First-principles data

[r2SCAN+rVV10] MgIn2Te3 (I4/mmm), wavelength: 700, thickness: 10: CIE b* = -1, CIE 1976 a,b chroma = 4, solar absorptivity of a planar surface = 50 %, T_vis (daylight, 10 nm thick film) = 29 %, spectral width of the hyperbolic region = 0.60 eV, reflectance difference between polarizations at 700 nm = 32 points
[DFT-PBEsol] Mg6PdGa2 (P-62m), wavelength: 300, thickness: 10: CIE b* = 1, CIE 1976 a,b chroma = 1, solar absorptivity of a planar surface = 22 %, T_vis (daylight, 10 nm thick film) = 17 %, spectral width of the hyperbolic region = 0.00 eV, reflectance difference between polarizations at 300 nm = 1 points
[DFT-PBEsol] SbTe2 (P-3m1), wavelength: 250, thickness: 10: CIE b* = 0.00, CIE 1976 a,b chroma = 0.00, solar absorptivity of a planar surface = 14 %, T_vis (daylight, 10 nm thick film) = 20 %, spectral width of the hyperbolic region = 0.00 eV, reflectance difference between polarizations at 250 nm = 11 points
[DFT-r2SCAN] Sr2C7P (P-1), wavelength: 633, thickness: 10: CIE b* = -11, CIE 1976 a,b chroma = 11, solar absorptivity of a planar surface = 65 %, T_vis (daylight, 10 nm thick film) = 76 %, spectral width of the hyperbolic region = 1.16 eV, reflectance difference between polarizations at 633 nm = 7 points
[DFT-PBEsol] LiCaCd2 (Fm-3m), wavelength: 350, thickness: 10: CIE b* = 34, CIE 1976 a,b chroma = 34, solar absorptivity of a planar surface = 22 %, T_vis (daylight, 10 nm thick film) = 63 %, spectral width of the hyperbolic region = 0.00 eV, reflectance difference between polarizations at 350 nm = 0 points
[DFT-PBEsol] HfRh2Pd (P4/mmm), wavelength: 633, thickness: 10: CIE b* = -11, CIE 1976 a,b chroma = 11, solar absorptivity of a planar surface = 42 %, T_vis (daylight, 10 nm thick film) = 23 %, spectral width of the hyperbolic region = 0.00 eV, reflectance difference between polarizations at 633 nm = 0 points
[r2SCAN+rVV10] LiAcSb2Se (Cm), wavelength: 1064, thickness: 10: CIE b* = 11, CIE 1976 a,b chroma = 12, solar absorptivity of a planar surface = 44 %, T_vis (daylight, 10 nm thick film) = 56 %, spectral width of the hyperbolic region = 2.18 eV, reflectance difference between polarizations at 1064 nm = 61 points
[DFT-PBEsol] YPt2In (Fm-3m), wavelength: 633, thickness: 10: CIE b* = 28, CIE 1976 a,b chroma = 32, solar absorptivity of a planar surface = 30 %, T_vis (daylight, 10 nm thick film) = 59 %, spectral width of the hyperbolic region = 0.00 eV, reflectance difference between polarizations at 633 nm = 0 points
[DFT-PBEsol] NiGaGe (F-43m), wavelength: 300, thickness: 10: CIE b* = -8, CIE 1976 a,b chroma = 11, solar absorptivity of a planar surface = 34 %, T_vis (daylight, 10 nm thick film) = 14 %, spectral width of the hyperbolic region = 0.00 eV, reflectance difference between polarizations at 300 nm = 0 points
[r2SCAN+rVV10] ZrSBr (Pmmn), wavelength: 633, thickness: 10: CIE b* = 6, CIE 1976 a,b chroma = 21, solar absorptivity of a planar surface = 58 %, T_vis (10 nm film) = 85 %, spectral width of the hyperbolic region = 1.91 eV
[DFT-r2SCAN] cubic ReO3, wavelength: 633, thickness: 10: CIE b* = 71, CIE 1976 a,b chroma = 78, solar absorptivity of a planar surface = 29 %, T_vis (daylight, 10 nm thick film) = 95 %, spectral width of the hyperbolic region = 0.00 eV, reflectance difference between polarizations at 633 nm = 0 points
[DFT-r2SCAN] Y3Sc6Tl2PbC3 (P4/mmm), wavelength: 633, thickness: 10: CIE b* = 0.00, CIE 1976 a,b chroma = 1, solar absorptivity of a planar surface = 52 %, T_vis (daylight, 10 nm thick film) = 23 %, spectral width of the hyperbolic region = 0.00 eV, reflectance difference between polarizations at 633 nm = 9 points